Computed values

formula & case & method & remark & log10(k$_{rev}$/s⁻¹) at 250 °C & log10 of the reactive sticking probability at 250 °C \\
\hline
clean ruthenium (0001) surface & reaction Cu(dmap)2 → C10H23CuN2O2* + H* (by C-H scission; Cu(dmap)2 = bis(1-dimethylamino-2-propoxo)copper), 1.57 nm² slab cell, gas phase at 10 Pa & transition-state theory on r²SCAN+rVV10 & this method missed its lab check on sticking probabilities; other bonds change too & 2.0 & 0.0 \\